Simulation summary

1. substrate-free Hf<sub>0.5</sub>Zr<sub>0.5</sub>O<sub>2</sub> film 5 cation layers thick, cut parallel to the (101) plane of the tetragonal P42/nmc crystal, top and bottom each with 1 replacement(s) of one O by 2 F per 45 Å² cell, alternating atomic layers of Hf and Zr, (hkl) in the 3.6 × 3.6 × 5.2 Å setting: r2SCAN+rVV10 (remark: not checked against measurements) specific surface energy (mean of both faces, relative to the crystal and free HF and H2O at 0 K) 0.57 J m⁻², formation energy relative to bulk monoclinic P21/c and gas-phase HF and H<sub>2</sub>O at 0 K 256.3 meV per cation, bulk energy of the parent phase with respect to monoclinic P21/c bulk 94.9 meV per cation, E(products) − E(reactants) per O replaced by 2 F when the clean slab reacts with HF and liberates H<sub>2</sub>O -2.627 eV, absolute electrostatic potential energy difference between the vacuum regions on either side of the slab 0.03 eV, ionisation potential shift relative to the clean slab (measured from the bulk valence band maximum, averaged over the two faces) 0.78 eV
2. gas-phase reaction Pt(MeCp)HMe2 → Pt(MeCp)Me + CH4: r2SCAN-D4//PBE0-D3(BJ) (remark: not checked against measurements; the saddle lies below the separated products) one-step enthalpic barrier at 298 K 76.6 kJ/mol